First-principles data

H₃O⁺-assisted hydrolytic Si–C bond rupture in aqueous medium (Si(OH)₃-CH₂SiH₃ cluster for SiC or SiCO), 1 further explicit water, etchant at 1 mol/L, dissociative path | DLPNO-CCSD(T)/CBS//B3LYP-D4 plus ωB97M-V/SMD solvation (remark: this method missed its lab check; no saddle was found, so a constrained structure stands in for it; with so few waters the separated reactants lie too high, so the etchant seems too reactive) | Gibbs energy of the second transition state relative to the separated reactants (Si-C breaks, 25 °C): 143.6 kJ/mol | ΔG(isolated reactants → TS3) at 25 °C with the Si-O bond forming in TS3: 118.2 kJ/mol
o-HfO₂ (Pca2₁), Al incorporated on the Hf sublattice, charge 0, spin 1/2, about C1 symmetry, nucleus: Hf with 7 O at 2.04 to 2.27 Å, 3.69 Å from the atom with the most spin | HSE06 (remark: a lower, rearranged state exists; the electron may be partly the host's own; the isotropic part lacks core polarization) | smallest-magnitude principal value of the ¹⁷⁷Hf hyperfine tensor: -3.71 MHz | intermediate-magnitude principal value of the ¹⁷⁷Hf hyperfine tensor: -4.00 MHz | largest-magnitude principal value of the ¹⁷⁷Hf hyperfine tensor: -4.07 MHz